Relaxed structures from a DFT study of an O vacancy near the interface of ZrO2/SiO2 on Si(001)

They can include metastable forms and reference structures, such as a clean host or a free molecule. Learned potentials proposed many of the starting structures, and made any amorphous part.

A periodic cell (H8O259Si244Zr66, charge +1, net moment 1 μB), relaxed in HSE06:
577
Lattice="10.8885 10.8885 0 -10.8885 10.8885 0 1.0815 -0.3679 38.1182" pbc="T T T"
O -2.563 8.095 0.219
O -8.036 13.601 0.153
O 2.855 13.6 0.158
O -2.565 18.981 0.225
Si -1.427 9.254 0.293
Si -6.858 14.721 0.3
Si 4.03 14.725 0.302
Si -1.429 20.14 0.295
Si 1.593 1.716 0.427
Si 2.005 7.041 0.396
Si 4.104 9.374 0.45
Si 1.596 12.603 0.433
Si 2.003 17.929 0.399
Si -3.683 6.959 0.517
Si -6.787 9.374 0.452
Si -3.686 17.846 0.524
Si -1.71 3.564 0.639
Si -3.386 12.663 0.577
Si 7.507 12.677 0.598
Si -1.715 14.445 0.632
Si 0.245 8.136 1.572
Si -8.066 10.931 1.64
Si 2.827 10.93 1.641
Si 0.243 19.023 1.574
Si 3.026 5.444 1.734
Si -2.414 10.892 1.734
Si 8.476 10.892 1.737
Si -5.218 13.649 1.671
Si 5.669 13.657 1.679
Si 3.025 16.333 1.736
Si -2.578 5.374 1.825
Si -5.254 8.178 1.767
Si 5.634 8.179 1.771
Si -2.578 16.256 1.822
Si 0.103 2.748 1.87
Si 0.1 13.636 1.868
Si -1.102 6.783 3.021
Si -9.362 9.524 3.022
Si 1.528 9.524 3.022
Si -6.62 12.254 2.997
Si 4.269 12.255 3
Si -1.103 17.667 3.02
Si 1.559 4.144 3.087
Si -6.548 6.786 3.146
Si 4.339 6.785 3.146
Si -3.858 9.557 3.069
Si 7.03 9.559 3.071
Si 1.556 15.032 3.086
Si -1.105 1.281 3.21
Si -3.967 4.096 3.179
Si -1.108 12.169 3.208
Si -3.967 14.978 3.174
Si -7.977 8.179 4.406
Si -2.484 8.155 4.394
Si 2.911 8.178 4.407
Si -5.261 10.905 4.404
Si 5.628 10.906 4.407
Si -7.96 13.617 4.399
Si 2.926 13.617 4.399
Si -2.484 19.041 4.393
Si -2.54 2.697 4.456
Si 0.214 5.477 4.461
Si -10.634 10.826 4.518
Si 0.253 10.826 4.515
Si -2.541 13.584 4.456
Si 0.213 16.364 4.462
Si -5.247 5.456 4.558
Si -5.247 16.34 4.554
Si -1.157 4.081 5.794
Si 4.251 4.07 5.826
Si -3.833 6.825 5.826
Si 1.567 6.834 5.802
Si -6.604 9.533 5.782
Si -1.153 9.488 5.818
Si 4.284 9.533 5.782
Si -3.908 12.241 5.801
Si 1.603 12.25 5.808
Si 6.981 12.242 5.801
Si -9.283 12.25 5.809
Si -1.158 14.968 5.793
Si 4.25 14.959 5.825
Si -3.833 17.711 5.823
Si 1.567 17.723 5.801
Si -1.154 20.375 5.817
Si -2.527 10.877 7.137
Si 8.362 10.877 7.136
Si 0.213 2.72 7.154
Si -2.496 5.44 7.187
Si 2.91 5.463 7.159
Si 0.206 8.149 7.188
Si -5.228 8.183 7.16
Si 5.661 8.181 7.158
Si -7.937 10.897 7.182
Si 2.95 10.897 7.181
Si -5.251 13.608 7.163
Si 0.212 13.608 7.154
Si 5.637 13.609 7.162
Si -2.496 16.328 7.186
Si 2.909 16.352 7.158
Si 0.207 19.038 7.187
Si -1.173 1.354 8.497
Si -3.889 4.074 8.521
Si 1.56 4.107 8.514
Si -6.594 6.802 8.514
Si 4.294 6.803 8.514
Si -9.317 9.521 8.521
Si -3.862 9.539 8.526
Si 1.571 9.521 8.522
Si 7.026 9.539 8.524
Si -1.173 12.243 8.498
Si -6.575 12.258 8.549
Si 4.313 12.259 8.547
Si -3.889 14.963 8.521
Si 1.559 14.996 8.513
Si -1.145 6.799 8.561
Si -1.145 17.687 8.56
Si 2.953 2.778 9.863
Si -5.24 5.44 9.885
Si 0.212 5.436 9.912
Si 5.649 5.44 9.886
Si -7.935 8.175 9.883
Si -2.522 8.171 9.904
Si 2.953 8.175 9.883
Si 8.367 8.171 9.903
Si -5.194 10.905 9.897
Si 0.169 10.863 9.852
Si 5.694 10.905 9.895
Si 11.058 10.863 9.852
Si -2.539 13.591 9.88
Si 8.35 13.59 9.879
Si 2.953 13.666 9.862
Si 0.211 16.325 9.911
Si 1.561 1.373 11.099
Si 1.561 12.263 11.099
Si -1.201 4.079 11.223
Si -3.901 6.81 11.245
Si 1.587 6.816 11.245
Si 6.988 6.811 11.245
Si -6.532 9.526 11.226
Si 4.356 9.528 11.226
Si -1.203 14.969 11.223
Si 1.587 17.704 11.245
Si 4.316 4.101 11.297
Si -1.182 9.534 11.29
Si 9.707 9.534 11.289
Si -3.86 12.243 11.314
Si 7.028 12.242 11.313
Si 4.316 14.989 11.296
Si -7.92 10.969 12.428
Si 2.968 10.971 12.429
Si 0.176 2.651 12.462
Si 0.175 13.539 12.462
Si -2.549 5.459 12.601
Si 2.968 5.514 12.635
Si 0.222 8.172 12.604
Si -2.55 16.35 12.602
Si 2.968 16.402 12.635
Si 0.221 19.06 12.604
Si -5.204 8.173 12.664
Si 5.684 8.175 12.662
Si -2.555 10.847 12.726
Si 8.334 10.847 12.724
Si -5.21 13.616 12.685
Si 5.678 13.616 12.685
Si 1.534 4.04 13.737
Si 1.532 14.93 13.735
Si -9.219 9.602 13.771
Si 1.669 9.604 13.773
Si -1.156 6.815 13.955
Si -6.61 12.201 13.954
Si -1.102 12.211 13.959
Si 4.278 12.204 13.955
Si 9.787 12.21 13.957
Si -1.158 17.706 13.957
Si -6.632 6.916 14.085
Si 4.256 6.919 14.083
Si -3.876 15.011 14.055
Si 7.014 15.009 14.054
Si -3.88 9.475 14.179
Si 7.008 9.476 14.179
Si 2.625 2.518 15.099
Si 0.045 5.179 15.091
Si 2.624 13.412 15.1
Si 0.045 16.068 15.091
Si 0.566 0.186 15.189
Si -2.161 2.968 15.22
Si -7.606 8.777 15.245
Si 3.284 8.779 15.245
Si 0.567 11.078 15.192
Si -2.163 13.859 15.22
Si -5.788 10.401 15.254
Si 5.101 10.403 15.254
Si -5.025 5.765 15.354
Si 5.861 5.768 15.352
Si -2.64 7.845 15.497
Si 8.247 7.847 15.502
O 1.566 1.396 15.633
O 1.567 12.288 15.635
O -1.048 4.086 15.7
O -1.048 14.975 15.698
O -3.816 6.764 15.803
O 7.07 6.766 15.805
H 0.825 5.803 16.182
H 0.826 16.691 16.182
O 3.051 3.322 16.447
O 3.046 14.224 16.445
O 0.33 10.261 16.598
O -2.713 13.104 16.564
O 8.177 13.099 16.563
O 0.327 21.147 16.596
O 2.508 8.668 16.721
H -5.51 10.829 16.655
H 5.379 10.829 16.656
O 2.505 19.554 16.72
O 5.142 5.404 16.771
O 5.154 16.288 16.776
O -1.969 8.102 16.988
O -1.974 18.993 16.995
Si 1.304 9.378 17.565
Si 1.301 20.266 17.564
Si 2.592 3.397 17.992
Si 2.592 14.291 17.992
O -4.402 14.447 17.982
O 6.482 14.428 17.989
O 1.077 4.008 18.125
O -0.836 5.944 18.053
Si -3.009 13.631 18.06
Si 7.88 13.619 18.061
O 1.08 14.905 18.135
O -0.839 16.836 18.056
Si 5.322 4.658 18.179
Si -1.085 7.534 18.233
Si 5.327 15.537 18.182
Si -1.089 18.426 18.24
O 0.352 8.271 18.259
O 0.349 19.162 18.263
O -1.656 3.508 18.542
O -1.651 14.398 18.54
O -8.234 12.812 18.629
O 2.658 12.811 18.615
O 3.832 4.217 18.672
Si -0.375 4.52 18.686
O -8.909 10.276 18.729
O 1.98 10.275 18.733
O 3.834 15.105 18.674
Si -0.376 15.415 18.693
O -3.379 12.42 19.041
O 7.52 12.404 19.04
O -4.945 5.567 19.372
O 5.931 5.582 19.368
Si -8.827 11.658 19.566
Si 2.062 11.664 19.559
O -1.848 7.784 19.676
O -1.849 18.676 19.684
O 0.557 12.152 19.947
O 0.558 1.253 19.965
O -4.233 10.133 20.056
O 6.656 10.122 20.061
O -0.162 4.744 20.269
Si -3.344 11.479 20.334
Si 7.542 11.468 20.338
O -0.17 15.644 20.275
O 9.122 11.148 20.582
O -1.764 11.152 20.563
Si -4.512 5.205 20.888
O -7.952 11.49 20.915
O 2.932 11.509 20.912
Si -4.518 16.101 20.882
Si -0.483 11.928 21.134
Si -0.484 1.035 21.151
O -3.062 4.582 21.201
O -3.07 15.461 21.172
Si -1.682 8.013 21.274
Si -1.683 18.906 21.284
Zr -4.903 8.836 21.357
Zr 5.982 8.825 21.365
O -5.608 15.068 21.529
O 5.298 15.056 21.544
O -4.552 6.67 21.603
O 6.351 6.68 21.592
O -0.528 8.979 21.688
O -3.821 12.143 21.721
O 7.056 12.141 21.719
O -0.51 19.851 21.694
O 3.252 5.783 21.771
O 3.284 16.677 21.793
Zr -1.144 4.487 21.887
Zr -1.166 15.382 21.886
O -0.84 2.423 21.979
O -6.725 8.261 22.041
O 4.143 8.257 22.007
O -0.844 13.315 21.964
O -1.556 6.607 22.124
O -3.04 8.576 22.074
O 7.852 8.591 22.086
O -1.567 17.499 22.137
O 2.846 3.175 22.249
Si 3.891 4.39 22.287
O 1.551 7.714 22.256
O 2.862 14.08 22.271
Si 3.917 15.283 22.312
O 1.569 18.588 22.283
O 0.193 0.299 22.432
O 0.2 11.197 22.415
Si 3.015 7.203 22.485
Si 3.036 18.092 22.512
O -5.466 10.285 22.672
O 5.392 10.293 22.666
Zr -7.757 11.941 22.826
Zr 3.126 11.945 22.826
Zr 0.689 9.244 23.218
O 0.399 15.712 23.248
Zr 0.703 20.131 23.229
O 0.402 4.837 23.255
Zr -3.304 6.631 23.383
O -8.287 9.985 23.387
O 2.587 9.986 23.381
Zr -3.309 17.542 23.411
Zr -4.298 11.777 23.615
Zr 6.574 11.77 23.61
O -6.013 12.831 23.678
O 4.87 12.834 23.688
O 1.609 1.838 23.839
O 1.611 12.74 23.836
O 3.853 4.608 23.943
O -2.023 4.887 24.032
O -4.401 5.036 23.999
Zr -0.447 12.474 24.03
O 3.887 15.509 23.967
O -2.032 15.792 24.034
O -4.42 15.931 23.951
Zr -0.448 1.552 24.06
O -2.469 12.921 24.102
O 8.416 12.893 24.11
O 3.333 7.216 24.152
O -4.97 7.615 24.213
O 5.879 7.634 24.161
Zr -6.432 9.226 24.245
Zr 4.435 9.218 24.226
O 3.363 18.109 24.18
Zr 1.854 3.844 24.264
Zr 1.864 14.751 24.264
O -2.15 7.465 24.847
O 0.562 7.827 24.782
O -0.248 10.662 24.836
Zr -0.462 16.936 24.843
O 0.584 18.741 24.798
Zr -0.474 6.018 24.867
O 10.645 10.632 24.857
O -2.164 18.351 24.881
O -4.644 10.185 25.002
O 6.219 10.184 24.994
Zr 5.028 5.951 25.11
Zr 5.055 16.846 25.144
O -7.164 11.213 25.216
O 3.698 11.229 25.217
Zr -3.373 14.541 25.15
Zr 7.538 14.512 25.157
O 0.106 3.089 25.363
O 0.122 13.995 25.357
O 1.353 5.482 25.604
O -4.306 12.601 25.631
O 6.571 12.603 25.636
O 1.387 16.393 25.581
Zr -6.348 13.096 25.825
Zr 4.527 13.072 25.838
O 2.716 3.032 26.002
O 2.726 13.938 26.011
Zr 2.126 7.326 26.138
O 3.672 8.784 26.137
O -5.301 14.924 26.063
O 5.618 14.93 26.111
O -7.162 8.778 26.16
Zr 2.153 18.222 26.152
O 6.693 6.297 26.461
O 3.744 6.052 26.644
O -4.128 6.292 26.603
O -2.263 9.815 26.626
O 8.605 9.771 26.636
O -1.108 16.914 26.719
O 3.779 16.936 26.672
O -1.191 6.02 26.762
Zr -2.589 7.662 26.817
Zr 8.304 7.595 26.891
Zr 10.526 10.424 26.925
Zr -0.356 10.518 26.898
Zr -4.08 10.693 26.881
Zr 6.813 10.661 26.867
O 1.477 0.79 27.005
O 1.211 9.127 27.025
O 1.479 11.703 27.006
O 1.296 20.028 27.024
O -2.879 3.756 27.062
Zr -7.849 10.477 27.05
Zr 3.02 10.471 27.051
O -2.9 14.671 27.053
O -0.955 1.467 27.172
O -0.945 12.421 27.169
Zr 0.948 2.728 27.262
Zr 0.94 13.66 27.26
O -6.152 11.792 27.472
O 4.718 11.751 27.473
O -4.366 8.855 27.7
O 6.479 8.86 27.71
Zr 6.438 15.679 28.019
Zr -4.393 15.825 28.025
O -0.901 18.851 28.148
O 1.852 6.875 28.181
O 1.931 17.791 28.217
O -0.482 3.926 28.328
O -1.094 7.856 28.295
O 7.265 12.028 28.323
O -3.609 12.06 28.314
O -0.489 14.85 28.338
O 2.255 3.766 28.456
O 2.239 14.694 28.468
Zr 3.341 5.482 28.642
Zr -1.995 13.425 28.561
Zr 8.898 13.374 28.555
O 4.883 14.49 28.588
O -5.974 14.573 28.6
Zr 3.36 16.379 28.667
O -2.868 17.1 28.679
Zr -0.874 5.844 28.922
Zr -0.937 16.789 28.9
O -5.602 6.341 29.007
O 5.191 6.408 28.989
O -8.087 9.703 29.039
O 2.773 9.668 29.015
O -0.307 10.332 29.002
O 10.628 10.354 29.024
Zr 0.784 8.523 29.124
Zr 0.838 19.424 29.146
Zr 5.587 12.693 29.385
Zr -5.278 12.798 29.353
O 0.885 1.887 29.532
Zr -5.114 8.329 29.535
O 0.884 12.777 29.522
Zr 5.768 8.332 29.55
O -3.588 14.374 29.572
O 7.298 14.381 29.557
O -5.457 10.488 29.81
O 5.385 10.51 29.836
O -7.151 12.405 30.032
O 3.692 12.377 30.032
O 0.212 6.925 30.265
O 0.169 17.853 30.267
Zr 2.342 2.966 30.364
O -1.644 12.76 30.439
O 9.237 12.77 30.449
Zr 2.336 13.858 30.362
O 2.879 5.104 30.523
O -3.496 8.104 30.51
O 2.902 16 30.54
O 7.37 8.225 30.558
Zr 3.563 10.345 30.689
Zr -7.249 10.373 30.686
Zr -0.022 11.381 30.741
Zr 10.893 11.377 30.767
O -1.343 4.678 30.909
O -1.343 15.54 30.928
O 0.917 9.366 31.021
O -6.444 8.479 31.059
O 4.426 8.494 31.074
O 0.902 20.264 31.058
O -5.048 13.407 31.415
O 5.837 13.375 31.416
Zr -2.974 14.144 31.588
Zr 7.911 14.132 31.584
O 1.95 0.875 31.772
O 1.05 3.704 31.832
O 1.926 11.75 31.776
O 1.059 14.587 31.838
Si -0.312 4.521 32.14
Si -3.162 8.381 32.077
Si 7.704 8.418 32.126
Si -0.31 15.395 32.149
O 3.505 3.392 32.236
O 3.509 14.275 32.228
O -3.813 4.934 32.267
O -1.69 7.856 32.336
Zr 0.299 7.899 32.343
O -3.811 15.832 32.279
Zr 0.267 18.781 32.342
O 2.425 7.219 32.442
O -3.412 9.937 32.413
O -1.015 10.973 32.443
O 2.42 18.105 32.44
O -1.721 18.753 32.376
O 7.456 9.962 32.506
O 9.869 10.99 32.456
Zr 2.521 5.19 32.649
Si -6.063 13.494 32.69
Si 4.819 13.477 32.692
Zr 2.519 16.073 32.656
O 0.344 5.837 32.788
O -3.081 12.581 32.782
O 7.809 12.601 32.809
O 0.345 16.717 32.79
O -4.343 7.586 32.933
O -7.685 9.848 32.861
O 3.168 9.839 32.872
O 6.514 7.597 32.953
O -6.634 12.007 33.04
O 4.235 11.999 33.048
Si -2.495 11.116 33.078
Si 8.403 11.139 33.116
O 4.742 5.956 33.158
Zr -6.822 7.964 33.164
Zr 4.076 7.971 33.17
Si -8.146 11.373 33.159
Si 2.721 11.369 33.165
O 4.753 16.849 33.161
O -1.117 3.615 33.254
Si -4.492 5.947 33.292
Si 6.386 5.949 33.301
O -1.106 14.486 33.266
O -5.46 14.189 34.033
O 5.422 14.18 34.031
O 0.285 8.726 34.133
O 0.281 19.607 34.137
O 1.925 0.781 34.482
O 1.91 11.672 34.489
O 2.428 5.228 34.601
O 2.44 16.111 34.605
O -3.686 5.836 34.7
O -2.67 10.929 34.696
O 8.261 10.963 34.735
O -3.703 16.731 34.712
Si -0.897 3.44 34.916
Si -0.9 14.311 34.925
O 3.414 7.626 35.009
O 3.411 18.515 35.007
O 0.623 2.875 35.26
O 0.626 13.767 35.277
O -1.631 7.459 35.437
O -2.083 13.35 35.409
O 8.795 13.396 35.427
O -1.63 18.332 35.444
O 3.484 2.523 35.509
O -1.246 4.908 35.479
O 3.484 13.407 35.515
O -1.275 15.771 35.492
Si 1.956 1.939 35.629
Si 2.438 6.467 35.641
Si -0.146 8.141 35.572
Si 1.955 12.827 35.639
Si -5.779 13.666 35.563
Si 5.108 13.668 35.566
Si 2.441 17.353 35.642
Si -0.146 19.019 35.574
Si -2.397 6.052 35.678
Si -3.079 12.105 35.732
O -4.687 12.446 35.693
O 6.206 12.455 35.701
Si -2.409 16.933 35.686
Si 7.818 12.138 35.754
O 0.935 6.994 35.914
O 0.933 17.869 35.911
O -0.091 9.214 36.813
O -5.454 14.662 36.811
O 5.429 14.668 36.812
O -0.089 20.092 36.815
O 1.873 1.245 37.088
O 2.861 5.898 37.098
O 1.875 12.127 37.095
O 2.865 16.787 37.099
O -3.019 5.986 37.171
O -2.731 11.662 37.234
O -3.03 16.875 37.181
O 8.161 11.69 37.252
H -0.16 3.613 37.42
H -5.059 9.579 37.359
H 5.833 9.578 37.357
H -0.163 14.5 37.416
O -6.789 7.877 38.09
O 4.102 7.876 38.087
